DFT results

[r²SCAN+rVV10] NiThSi [I41md]: volumetric mass density = 9.17 g/cc, formation energy with respect to competing phases = -32 meV atom⁻¹, crystal binding energy relative to isolated atoms = 6.19 eV atom⁻¹, N(E_F) = 0.76 per eV per atom
[BEEF-vdW] TcNb3Cs2O12 [R3m]: volumetric mass density = 4.58 g/cc
[r²SCAN] Os2TiHf [Fm-3m]: volumetric mass density = 15.86 g/cc, formation energy with respect to competing phases = 47 meV atom⁻¹, crystal binding energy relative to isolated atoms = 7.56 eV atom⁻¹, N(E_F) = 0.13 per eV per atom
[r²SCAN] Rh2CsP2 [I4/mmm]: volumetric mass density = 5.96 g/cc, formation energy with respect to competing phases = -115 meV atom⁻¹, crystal binding energy relative to isolated atoms = 4.54 eV atom⁻¹, N(E_F) = 0.27 per eV per atom
[r²SCAN+rVV10] NbCuOCl4 [P1]: volumetric mass density = 3.51 g/cc, crystal binding energy relative to isolated atoms = 4.32 eV atom⁻¹
[r²SCAN] TaCu2LiTe4 [P-42m]: volumetric mass density = 5.87 g/cc, formation energy with respect to competing phases = 14 meV atom⁻¹, crystal binding energy relative to isolated atoms = 3.78 eV atom⁻¹
[r²SCAN] Li2CdGeO4 [I-42m]: volumetric mass density = 4.80 g/cc, formation energy with respect to competing phases = 12 meV atom⁻¹, crystal binding energy relative to isolated atoms = 4.36 eV atom⁻¹
[GGA-PBE] HgPdBa2 [Amm2]: volumetric mass density = 6.79 g/cc, formation energy with respect to competing phases = 26 meV atom⁻¹, crystal binding energy relative to isolated atoms = 2.44 eV atom⁻¹, N(E_F) = 0.77 per eV per atom
[r²SCAN] PbPr2N [P63/mmc]: volumetric mass density = 8.43 g/cc, formation energy with respect to competing phases = 50 meV atom⁻¹, N(E_F) = 0.31 per eV per atom
[r²SCAN+rVV10] Ga4GeS4 [I-4]: volumetric mass density = 4.06 g/cc, formation energy with respect to competing phases = 29 meV atom⁻¹, crystal binding energy relative to isolated atoms = 3.83 eV atom⁻¹
[r²SCAN+D4] Si2AsH [Pnma]: volumetric mass density = 2.91 g/cc, formation energy with respect to competing phases = 31 meV atom⁻¹
[r²SCAN] Al2In2Ba [I4/mmm]: volumetric mass density = 5.25 g/cc, crystal binding energy relative to isolated atoms = 3.20 eV atom⁻¹, N(E_F) = 0.18 per eV per atom
[r²SCAN+rVV10] La2PSe [R-3m]: volumetric mass density = 5.77 g/cc, formation energy with respect to competing phases = -11 meV atom⁻¹, crystal binding energy relative to isolated atoms = 5.80 eV atom⁻¹, N(E_F) = 0.39 per eV per atom
[r²SCAN] GaInZnO4 [R3m]: volumetric mass density = 6.40 g/cc, formation energy with respect to competing phases = 22 meV atom⁻¹, crystal binding energy relative to isolated atoms = 4.46 eV atom⁻¹ [observed: GaInZnO4 (amorphous): density 5.9 g/cm³ (film, X-ray reflectivity)]
[r²SCAN] TiRa2O4 [P21/c]: volumetric mass density = 7.05 g/cc, formation energy with respect to competing phases = -49 meV atom⁻¹, crystal binding energy relative to isolated atoms = 5.90 eV atom⁻¹
[r²SCAN] Ga7Zr9 [P312]: volumetric mass density = 6.83 g/cc, crystal binding energy relative to isolated atoms = 4.99 eV atom⁻¹, N(E_F) = 0.63 per eV per atom
[r²SCAN] Ti2SnO5 [P21/c]: volumetric mass density = 4.55 g/cc, formation energy with respect to competing phases = 64 meV atom⁻¹, crystal binding energy relative to isolated atoms = 6.13 eV atom⁻¹
[r²SCAN+rVV10] SnSO4 [C2]: volumetric mass density = 4.12 g/cc, crystal binding energy relative to isolated atoms = 4.49 eV atom⁻¹ [observed: SnSO4 (orthorhombic, Pnma): density 4.15 g/cm³ (298 K)]
[r²SCAN] HfCs2BrCl5 [Cm]: volumetric mass density = 4.02 g/cc, formation energy with respect to competing phases = 15 meV atom⁻¹, crystal binding energy relative to isolated atoms = 3.99 eV atom⁻¹
[r²SCAN] ThGe2 [Cmmm]: volumetric mass density = 8.88 g/cc, formation energy with respect to competing phases = -50 meV atom⁻¹, crystal binding energy relative to isolated atoms = 5.24 eV atom⁻¹, N(E_F) = 0.32 per eV per atom [observed: ThGe2 (orthorhombic): density 8.64 g/cm³]
[rev-vdW-DF2] BiCsOBr2 [P4/mmm]: volumetric mass density = 5.46 g/cc, formation energy with respect to competing phases = 272 meV atom⁻¹, N(E_F) = 0.07 per eV per atom
[r²SCAN] ThS2O8 [P4/nnc]: volumetric mass density = 4.28 g/cc, formation energy with respect to competing phases = -300 meV atom⁻¹, crystal binding energy relative to isolated atoms = 5.40 eV atom⁻¹ [observed: ThS2O8 (phase not stated): density 4.225 g/cm³ (290 K)]
[r²SCAN+rVV10] RaBaZnN2 [P4/nmm]: volumetric mass density = 6.58 g/cc, formation energy with respect to competing phases = 3 meV atom⁻¹, crystal binding energy relative to isolated atoms = 3.61 eV atom⁻¹
[r²SCAN] BiTlAu2 [Amm2]: volumetric mass density = 13.93 g/cc, crystal binding energy relative to isolated atoms = 2.83 eV atom⁻¹, N(E_F) = 0.389 per eV per atom
[r²SCAN+U] CrAlLi6O4F4 [R3m]: volumetric mass density = 3.31 g/cc, formation energy with respect to competing phases = 5 meV atom⁻¹
[GGA-PBEsol] Mo2ScB6 [R-3m]: volumetric mass density = 6.29 g/cc, N(E_F) = 0.38 per eV per atom
[r²SCAN] ReAlBi2O8 [Pm]: volumetric mass density = 6.98 g/cc, crystal binding energy relative to isolated atoms = 5.08 eV atom⁻¹
[r²SCAN] SnLa2CaO6 [P21/c]: volumetric mass density = 6.17 g/cc, formation energy with respect to competing phases = -9 meV atom⁻¹, crystal binding energy relative to isolated atoms = 6.15 eV atom⁻¹
[r²SCAN] FeWSi [F-43m]: volumetric mass density = 10.62 g/cc, crystal binding energy relative to isolated atoms = 5.93 eV atom⁻¹
[r²SCAN] Ti3Rh5 [P21/m]: volumetric mass density = 9.50 g/cc, formation energy with respect to competing phases = 12 meV atom⁻¹, crystal binding energy relative to isolated atoms = 5.98 eV atom⁻¹, N(E_F) = 0.52 per eV per atom
[r²SCAN] YCaSi2 [Amm2]: volumetric mass density = 3.42 g/cc, formation energy with respect to competing phases = 41 meV atom⁻¹, crystal binding energy relative to isolated atoms = 4.60 eV atom⁻¹, N(E_F) = 0.55 per eV per atom
[r²SCAN] InNa3SiO5 [Pna21]: volumetric mass density = 3.48 g/cc, formation energy with respect to competing phases = 63 meV atom⁻¹, crystal binding energy relative to isolated atoms = 4.67 eV atom⁻¹